1. otherwise unpassivated Si(001)-(2×1), reaction SnH2* → SnH* + H* (decomposition of an adsorbed fragment; the group's H moves to a surface Si atom that is bonded to its site) bridging neighbouring atoms of two dimers in one row (Si and Si), 2.36 nm² slab cell: RPBE//r2SCAN+rVV10 (remark: not checked against measurements) reaction energy (to the product, at the best site found) -0.95 eV
2. decomposition of surface-bound CHNH to surface-bound CH and NH on silicon-terminated Mo5Si3(110): r2SCAN+rVV10//rev-vdW-DF2 (remark: not checked against measurements) reaction energy (each species adsorbed separately) -0.94 eV
3. surface reaction CH3CH2CH2(a) → CH3CH2CH(a) + H(a) on the N termination of ε-TaN(10-11): rev-vdW-DF2 (remark: not checked against measurements) reaction energy (each species adsorbed separately) -0.54 eV
4. CCHCHC* dissociation to CCHCC* + H* at the (110) surface of molybdenum: RPBE//rev-vdW-DF2 (remark: not checked against measurements) reaction energy (each species adsorbed separately) 0.08 eV
5. IrCl(CO)(a) → IrCl(a) + CO(a), IrAl(110), Al/Ir termination: rev-vdW-DF2 (remark: this method puts whole depositions too far uphill) reaction energy (each species adsorbed separately) -0.02 eV
6. reaction Ta((CH3)3CN)(N(CH3)2)2* → Ta((CH3)3CN)(N(CH3)2)* + N(CH3)2* on Si-terminated TaSi2(10-12): r2SCAN+rVV10//rev-vdW-DF2 (remark: this method puts whole depositions too far uphill) reaction energy (each species adsorbed separately) -0.71 eV
7. amorphous SiO2 surface with an OH density of 4.1 nm⁻², reaction O-H* + SiMe2(nOct)(NMe2) → O-SiMe2(nOct)* + HNMe2 (SiMe2(nOct)(NMe2) = (dimethylamino)dimethyl(octyl)silane), lateral cell area: 2.90 nm²: rev-vdW-DF2//r2SCAN+rVV10 (remark: not checked against measurements; one patch of a glass that a learned potential made; the gaseous product is hardly bound there; the slab has a lower form) reaction energy (from the separated reactants to the adsorbed products) -0.59 eV
8. native oxide of molybdenum, modeled as amorphous MoO3 with 4.1 OH per nm², reaction O-H* + Hf(NMe2)4 → O-Hf(NMe2)3* + HNMe2 (Hf(NMe2)4 = tetrakis(dimethylamido)hafnium), lateral cell area: 1.46 nm²: optB88-vdW//r2SCAN+rVV10 (remark: not checked against measurements; a structure isn't fully relaxed; its electronic state is in doubt; one patch of a glass that a learned potential made; the path was followed in a higher electronic state) reaction energy (from the separated reactants to the adsorbed products) -3.23 eV, desorption energy of the gaseous product 1.42 eV